Calculated properties

optB86b-vdW gives a neutral native Se interstitial (Seᵢ) in tetragonal ordered Mg₀.₂Zn₀.₈Se (I4̄) (30-atom host supercell, chemical potentials taken from the elemental phases) (remark: doubtful: it includes the strain energy of another functional's geometry) a defect formation energy of 1.8 eV. DFT (PBEsol) predicts that tetragonal Pd₂PtHf (I4/mmm) has a c13 of 171.6 GPa, a c33 of 297.6 GPa, a c44 of 113.2 GPa, a Poisson's ratio (Voigt–Reuss–Hill average) of 0.317, a polycrystalline longitudinal sound velocity of 4.647 km/s and a S-wave velocity of the polycrystalline material of 2.408 km/s. rev-vdW-DF2 gives monoclinic ordered PbS₀.₂Te₀.₈(010) (C2/m) (slab thickness = 9.0 Å) a theoretical band gap of 0.8 eV. DFT (PBEsol) predicts that Pt replacing Ir (PtIr) (14-fold site) in tetragonal Al₄NiIr₂Ru (P4mm) (site fraction 1/8) has a density of electronic states g(E) within roughly 0.4 eV on either side of the Fermi level of 0.301 states/eV per atom. BEEF-vdW gives orthorhombic SrBaSi (Pnma) a theoretical energy separation between the highest filled and lowest empty states of 0.000 eV. PBEsol+DMFT gives Hf substituting for Zr in L12 ZrRh3 (Pm-3m) (1 in 8) a max. long-lived d moment (PM state) of 0.085 μ_B and a maximum short-time (τ = 0) d-shell moment of 1.252 μ_B. r2SCAN meta-GGA gives cubic Ga₂Ti₆Se (Fm3̄m) a volume of 18 Å^3/atom. r2SCAN+SOC gives monoclinic SnCuPt₄ (C2/m) a volume of 16 Å^3/atom. DFT (PBEsol) gives the (100) surface of CaMnFeGe2 (I-4m2) (5.8 Å film) a work function Φ of 3.9 eV. r2SCAN meta-GGA predicts that trigonal Ga₂V₃TaC₂ (P3m1) has a lattice parameter a of 2.978 Å, a unit cell dimension c of 12.96 Å, a crystallographic density D_x of 8.297 g/cm^3, a mean NN distance of 2.206 Å and a shortest interatomic distance of 2.012 Å. DFT (PBEsol) predicts that As substituting for S (next to 1 Ca and 5 Sr) in Sr3CaS4 (Cmmm) (1 in 16) has a net spin magnetic moment per cell of 1 μ_B and a maximum spin magnetic moment on a single atom of 0.513 μ_B. MS-PBEl predicts that monoclinic Ba₂SiO₂S₂ (P2₁/m) has a theoretical band gap of 3.9 eV. PET-OMat-S (machine-learned potential) predicts that monoclinic ordered InP₀.₅Sb₀.₅ (Cm) has a volume of 31 Å^3/atom. r2SCAN meta-GGA gives Cd replacing In (CdIn) in hexagonal indium(I) selenide (P6₃/mmc) (site fraction 1/16) a lattice parameter a of 4.189 Å, a unit cell dimension c of 11.10 Å, an average of the 7 shortest interatomic distances from the doping site of 3.088 Å and a lattice volume change on a per-atom basis of 0.003 %. r2SCAN meta-GGA gives the (0001) surface of Ta5Mo2 (R-3m) (19.5 Å film) a work function Φ of 3.6 eV. HSE12 gives a neutral native Si interstitial (Siᵢ) in monoclinic ordered Sn₀.₃₇₅Ge₀.₄₃₇₅Si₀.₁₈₇₅ (Pm) (simulation box of 32 atoms) a theoretical energy separation between the highest filled and lowest empty states of 0.083 eV. HISS gives rhombohedral Zr₂Mg₃ (R3̄m) a density of electronic states g(E) within roughly 0.4 eV on either side of the Fermi level of 0.489 states/eV per atom. r2SCAN+SOC gives hexagonal Hf₄C₂AsSe(112̄0) (P6̄m2) (slab thickness = 5.1 Å) (remark: doubtful: it includes the strain energy of another functional's geometry) an E_surf of 2.2 J/m^2. HSE06 hybrid DFT gives orthorhombic TaLaN₂O(110) (Pmc2₁) (slab thickness = 9.9 Å) an EA of 3.3 eV. DFT (PBEsol) gives Sc4Ir2Si (R-3m) a lowest zone-center optical phonon frequency (negative if imaginary) of 76.32 cm^-1. HSE06 hybrid DFT predicts that Si replacing Al (SiAl) (next to 4 As) in triclinic AlIn₂PAs₂ (P1) (site fraction 1/4) (remark: doubtful) has a theoretical largest spacing between adjacent energy levels near the Fermi level of 0.805 eV, a net spin magnetic moment per cell of 0.000 μ_B and a maximum spin magnetic moment on a single atom of 0.000 μ_B. PET-OMat-S (machine-learned potential) gives C49 titanium disilicide(110) (slab thickness = 17.0 Å) an E_surf of 1.8 J/m^2. vdW-DF2 gives the (11-20) surface of MgPb4S2Se3 (R3m) (6.2 Å film) (remark: doubtful: it includes the strain energy of another functional's geometry) an E_surf of 0.5 J/m^2. DFT (PBEsol) predicts that a (010) film of Co5NiGa6 (about 12 Å thick ({110} on the underlying cubic axes), with Fe for the outermost Co) has a density of electronic states g(E) within roughly 0.2 eV on either side of the Fermi level of 0.825 states/eV per atom, a spin polarisation in the vicinity of the Fermi level of -43.50 % and a maximum spin magnetic moment on a single atom of 1.872 μ_B. DFT (PBEsol) gives S substituting for Br in a sheet of Sr2SeBr2 (1 in 14) an ionization potential of 6.5 eV. r2SCAN+rVV10 predicts that trigonal FeRaLiF₆(112̄0) (P312) (slab thickness = 8.0 Å) (remark: doubtful: it includes the strain energy of another functional's geometry) has an E_surf of 0.7 J/m^2. HSE06 hybrid DFT predicts that I replacing Te (ITe) (3-fold site) in rhombohedral Mo₃Te₄ (R3̄) (site fraction 1/16) has a theoretical largest spacing between adjacent energy levels near the Fermi level of 1.122 eV and a theoretical energy separation between the highest filled and lowest empty states of 0.000 eV. As measured, undoped Mo3Te4 (hR15, R-3) has a band gap of 0 eV (a metal, no gap). r2SCAN meta-GGA predicts that a neutral S-on-Cu antisite (SCu) in trigonal Cu₃FrS₂ (P3̄m1) (36-atom host supercell, chemical potentials taken from the elemental phases) has a defect formation energy of 1.5 eV. vdW-DF predicts that triclinic Al₂Au₅ (P1̄) has a density of electronic states g(E) within roughly 0.4 eV on either side of the Fermi level of 0.276 states/eV per atom. TPSS gives monoclinic ordered Ta₂Nb₂Hf₀.₅Ti₀.₅C₅ (P2/m) a density of electronic states g(E) within roughly 0.4 eV on either side of the Fermi level of 0.305 states/eV per atom. r2SCAN meta-GGA gives a neutral Ti-on-Ta antisite (site 2 of 2) in TiTa2NbC4 (R3m) (32-atom cell) a mean radial shift ⟨Δr⟩ of the defect's first neighbours (negative if inward) of -0.013 Å and a largest displacement magnitude among host-lattice atoms of 0.016 Å. r2SCAN+SOC predicts that the (101) surface of WMoPd4 (P4/mmm) (10.6 Å film) has a work function Φ of 4.5 eV.